First-principles data

compound; space group; case; theory; remark; surface energy [J/m2]
(10-11)-oriented A-type Lu2O3 surface; -; 10.9 Å film; revPBE+D3; doubtful: it includes the strain energy of another functional's geometry; 2.44
(10-10)-oriented rhombohedral Sc2CO surface; R-3m; 4.6 Å film; PBEsol; -; 2.74
(11-20)-oriented hexagonal CoCu surface; P-6m2; 7.4 Å film; RPBE; doubtful: it includes the strain energy of another functional's geometry; 1.67
WMo2Si6; C222; (001) surface, 13.2 Å film; PW91; doubtful: it includes the strain energy of another functional's geometry; 1.89
LuNi2Ge2; I4/mmm; (100) surface, 4.0 Å film; MACE-MPA-0 (machine-learned potential); -; 1.25
(11-20)-oriented rhombohedral HfNbC2 surface; R-3m; 4.8 Å film; MACE-MPA-0 (machine-learned potential); -; 2.96
(100)-oriented orthorhombic PtPdSi2 surface; Pmn2_1; 5.3 Å film; PET-MAD-S 1.6 (machine-learned potential); -; 1.51
corundum-type Ti2O3; R-3c; (0001) surface, 4.6 Å film; SevenNet-l3i5 (machine-learned potential); -; 1.07